Calculated properties

1. BiHfMg [I4/mmm], titanium dopant on a hafnium site (TiHf), 1/10 substitution: PET-OMat-S (machine-learned potential) substitution energy 0.1 eV
2. Sb2SnTe4 [R-3m], ruthenium dopant on an antimony site (RuSb), 1/8 substitution: DFT (PBEsol) (remark: doubtful: it includes the strain energy of another functional's geometry) substitution energy 1.0 eV
3. Pd3PtSr2 [R-3m], zinc dopant on a platinum site (ZnPt), 1/4 substitution: DFT (PBEsol) substitution energy 0.4 eV
4. Ti4NiC2 [Cmcm], Fe substituting for Ni, 1 in 6: DFT (PBEsol) substitution energy 0.5 eV
5. AgInSnTe4 [I-4], lead dopant on a tin site (PbSn), 1/5 substitution: HSE06 hybrid DFT (remark: doubtful: it includes the strain energy of another functional's geometry) substitution energy 0.5 eV
6. GaGeMn [P4/nmm], lead dopant on a gallium site (PbGa), 1/8 substitution: BEEF-vdW (remark: doubtful: it includes the strain energy of another functional's geometry) substitution energy 1.7 eV
7. AlPd [P213], zinc dopant on a palladium site (ZnPd), 1/16 substitution: PET-OMat-S (machine-learned potential) substitution energy 1.7 eV
8. B2CoN2NiY2 [P-4m2], cadmium dopant on a cobalt site (CdCo), 1/4 substitution: r2SCAN meta-GGA substitution energy 2.5 eV
9. Al12W [Im-3], lithium dopant on an aluminum site (LiAl), 1/48 substitution: r2SCAN meta-GGA substitution energy 0.5 eV
10. iridium dinitride (IrN2) [P21/c], oxygen dopant on a nitrogen site (ON) (site 2 of 2), 1/24 substitution: r2SCAN+rVV10 (remark: doubtful: it includes the strain energy of another functional's geometry) substitution energy -0.5 eV
11. BGaNP, indium dopant on a gallium site (InGa) in a sheet, 1/8 substitution: optPBE-vdW (remark: doubtful: it includes the strain energy of another functional's geometry) substitution energy 1.0 eV
12. Ti5Ta [P-62m], V substituting for Ta, 1 in 6: HSE06 hybrid DFT substitution energy 0.2 eV
13. B2MnRh5Sc2 [P4/mbm], vanadium dopant on a manganese site, 1/4 substitution: r2SCAN meta-GGA (remark: not the ground state) substitution energy 0.1 eV
14. In7NP6 [Cm], sulfur dopant on a phosphorus site (SP) (site 3 of 3), 1/12 substitution: HSE06 hybrid DFT (remark: doubtful: it includes the strain energy of another functional's geometry) substitution energy -0.4 eV
15. Zn3S2Se [P63mc], Te substituting for S (site 1 of 2), 1 in 16: optB86b-vdW (remark: doubtful: it includes the strain energy of another functional's geometry) substitution energy 1.3 eV
16. 4H-niobium(IV) selenide [P-6m2], sodium dopant on a niobium site (NaNb) (site 1 of 3), 1/16 substitution: optPBE-vdW (remark: doubtful: the cells may differ in a second way, such as a distortion that only some of them made, so their differences needn't come from the stated change) substitution energy 2.6 eV
17. Y5Si3 [P63/mcm], Ta substituting for Y (15-fold site), 1 in 20: PET-MAD-S 1.6 (machine-learned potential) substitution energy 2.1 eV
18. AlCa4Cu3 [Pmm2], lithium dopant on a copper site (LiCu) (site 1 of 3), 1/12 substitution: HSE06 hybrid DFT substitution energy 0.3 eV
19. CdMg2S6Zn3 [Cm], bromine dopant on a sulfur site (BrS) (next to 2 Cd and 2 Zn), 1/12 substitution: PET-OMat-S+D3(BJ) (machine-learned potential) substitution energy 1.1 eV
20. AlN7Sc6 [R-3], phosphorus dopant on a nitrogen site (PN) (next to 6 Sc), 1/14 substitution: DFT-LDA (remark: doubtful: it includes the strain energy of another functional's geometry) substitution energy 4.4 eV
21. Sb4SiTe7 [P-3m1], phosphorus dopant on a silicon site (PSi), 1/4 substitution: r2SCAN meta-GGA (remark: doubtful: it includes the strain energy of another functional's geometry) substitution energy 0.7 eV
22. Al3Ca2Cu7 [P2/m], indium dopant on an aluminum site (InAl) (next to 2 Al and 6 Cu), 1/6 substitution: r2SCAN meta-GGA substitution energy 0.4 eV
23. chalcopyrite zinc silicon diarsenide, gallium dopant on a zinc site (GaZn), 1/8 substitution: MACE-MPA-0 (machine-learned potential) substitution energy 0.0 eV
24. AgTl3Te2 [P21/c], Pb substituting for Tl (12-fold site), 1 in 12: r2SCAN meta-GGA substitution energy 0.8 eV
25. Hf3Si2 [P4/mbm], cobalt dopant on a silicon site (CoSi), 1/12 substitution: HSE06 hybrid DFT substitution energy 2.7 eV
26. tetragonal diplatinum silicide, lead dopant on a platinum site (PbPt), 1/16 substitution: vdW-DF-C09 (remark: doubtful: it includes the strain energy of another functional's geometry) substitution energy 3.9 eV
27. Au5BiMg [P4/mmm], silver dopant on a gold site (AgAu) (12-fold site), 1/20 substitution: vdW-DF-cx (remark: doubtful: it includes the strain energy of another functional's geometry) substitution energy 0.2 eV
28. S4Sc5Si [I4/m], nickel dopant on a silicon site (NiSi), 1/4 substitution: r2SCAN meta-GGA substitution energy 1.0 eV
29. Ag9In2Sr3 [C2/m], aluminum dopant on an indium site (AlIn), 1/4 substitution: DFT-LDA (remark: doubtful: it includes the strain energy of another functional's geometry) substitution energy 0.2 eV
30. wurtzite InAs [P63mc], Al substituting for In, 1 in 18: r2SCAN meta-GGA substitution energy -0.4 eV
31. Cu2InMnSe4 [I-42m], zinc dopant on an indium site (ZnIn), 1/4 substitution: MACE-MPA-0 (machine-learned potential) substitution energy 0.2 eV
32. Ir3Ru3W2 [Pm], silver dopant on an iridium site (AgIr) (site 3 of 3), 1/12 substitution: optB86b-vdW (remark: doubtful: it includes the strain energy of another functional's geometry) substitution energy 2.2 eV